First-principles data

We ran r²SCAN on a Ta atom occupying a Ga lattice site in zinc-blende GaAs (charge +1, 1 unpaired electron) and found that its distance from Ta to As (the 4 nearest As) is 2.50 Å.